formula & space group & case & functional & remark & result \\
\hline
double perovskite Ca2NiWO6 & - & - & r²SCAN+U & - & rms displacement at 298 K (Ca, a) 0.083 Å; rms displacement at 298 K (Ca, b) 0.081 Å; rms displacement at 298 K (Ca, c) 0.085 Å; rms displacement at 298 K (Ni, a) 0.066 Å; rms displacement at 298 K (Ni, b) 0.065 Å; rms displacement at 298 K (Ni, c) 0.063 Å \\
spinel MgSc2Se4 & Fd-3m & - & r2SCAN & without LO-TO splitting & top optical phonon 298 cm-1 \\
magnesium orthostannate (Mg2SnO4) & P4122 & - & r2SCAN & - & mean phonon frequency (Mg) 336 cm-1; mean phonon frequency (Sn) 216 cm-1; mean phonon frequency (O) 460 cm-1 \\
Ba2CaMgAl2F14 & C2/c & - & r2SCAN & - & rms displacement at 298 K (Ba, a) 0.089 Å; rms displacement at 298 K (Ba, b) 0.097 Å; rms displacement at 298 K (Ba, c) 0.097 Å; rms displacement at 298 K (Ca, a) 0.094 Å; rms displacement at 298 K (Ca, b) 0.088 Å; rms displacement at 298 K (Ca, c) 0.079 Å \\
SnP2Se3S3 & R3 & - & r2SCAN & - & powder d 49.8 pm/V; largest d with pump and harmonic polarised alike 70.3 pm/V; Miller ratio 0.189 pm/V \\
silver metaborate (AgBO2) & C2/m & - & r2SCAN & without LO-TO splitting & top optical phonon 1233 cm-1 \\
Suzuki-type Li6VCl8 & - & - & r²SCAN+U & - & rms displacement along one axis at 0 K (Li) 0.107 Å; rms displacement along one axis at 0 K (V) 0.047 Å; rms displacement along one axis at 0 K (Cl) 0.059 Å \\
AgCu2TaSe4 & P-42m & at 600 K & r²SCAN+rVV10 & - & frequency below which heat is carried in 100 nm grains (50%) 31 cm-1; frequency below which heat is carried in 100 nm grains (90%) 58 cm-1 \\
hafnium(IV) sulfide (HfS2) & R-3m & conduction electrons & HSE06 with spin–orbit coupling & - & Seebeck coefficient at 900 K (doping 1e+18 per cm³) -686 μV/K; Seebeck coefficient at 900 K (doping 1e+19 per cm³) -488 μV/K; Seebeck coefficient at 900 K (doping 1e+20 per cm³) -292 μV/K; Seebeck coefficient at 900 K (doping 1e+21 per cm³) -122 μV/K \\
Sb4Te3 & R-3m & - & r²SCAN+rVV10 & may be too low, without LO-TO splitting & highest phonon frequency 178 cm-1 \\
alpha-zinc pyrovanadate & - & conduction electrons & HSE06 with spin–orbit coupling & - & Seebeck coefficient at 900 K (doping 1e+18 per cm³) -778 μV/K; Seebeck coefficient at 900 K (doping 1e+19 per cm³) -580 μV/K; Seebeck coefficient at 900 K (doping 1e+20 per cm³) -381 μV/K; Seebeck coefficient at 900 K (doping 1e+21 per cm³) -181 μV/K \\
C11b moly disilicide & - & - & r²SCAN with spin–orbit coupling & The undoped crystal's own electrons and holes change the coefficient by 10 μV/K or more up to 10²¹ per cm³ at 300 K, up to 10²¹ at 600 K and up to 10²¹ at 900 K, and the second set's often at heavier doping and lower temperature too. Those values hang on the overlap, and on giving electrons and holes the same relaxation time. HSE06 gives these bands no gap & undoped carriers of each sign (300 K) 7.2e+20 per cm³; undoped carriers of each sign (600 K) 7.4e+20 per cm³; undoped carriers of each sign (900 K) 7.6e+20 per cm³ \\
Cu2HgSiTeS3 & Cm & - & r2SCAN & - & elastic constant (C46) -1.7 GPa \\
lanthanum orthotantalate (LaTaO4) & P2/c & at 600 K & r2SCAN & - & median free path (heat carriers) 12 nm; median speed (heat carriers) 2.7 km/s; median lifetime (heat carriers) 4.1 ps \\
magnesium monosulfide (MgS) & R3m & at 300 K & r2SCAN & - & frequency below which heat is carried in 100 nm grains (50%) 119 cm-1; frequency below which heat is carried in 100 nm grains (90%) 221 cm-1 \\
C24H20BNa & I-42m & - & r²SCAN and r²SCAN+rVV10 & - & largest Pockels coefficient 0.17 pm/V; largest n3r 0.82 pm/V; largest n3r over the permittivity along the field 0.27 pm/V \\